compound	symmetry	system	theory	remark	log10 diffusivity (m²/s, T = 100 °C)	log10 diffusivity (m²/s, T = 400 °C)	log10 diffusivity (m²/s, T = 800 °C)	diffusion activation energy Q (from the slope of the Arrhenius plot at 400 °C) [eV]	log10 of the diffusion pre-exponential factor D0 (m²/s) at 400 °C
NbN	P-6m2	Cl migration by the interstitial mechanism, at rest Cl takes a site of N and pushes that atom out, in the slowest direction, within the (001) plane	PBEsol + harmonic transition-state theory on rescaled r²SCAN geometries and vibrations	not checked against measurements; the small cell strains the interstitial, raising its energy; the small cell strains the saddle, raising its energy; a lower path may have been missed; most of the impurity would be trapped at vacancies, so a measured diffusivity would be lower; reaching this path from the most stable site may cost more	-58.7	-35.5	-24.8	3.85	-6.6
CoSi	P213	Br diffusing interstitially, on the way Br takes a site of Co and pushes that atom out	r²SCAN + harmonic transition-state theory	not checked against measurements; the small cell strains the interstitial, raising its energy; the small cell strains the saddle, raising its energy; one saddle of the network is mostly a move of host atoms, with an assumed prefactor; an unconverged hop may be higher; most of the impurity would be trapped at vacancies, so a measured diffusivity would be lower	-20.9	-14.9	-12.1	0.99	-7.5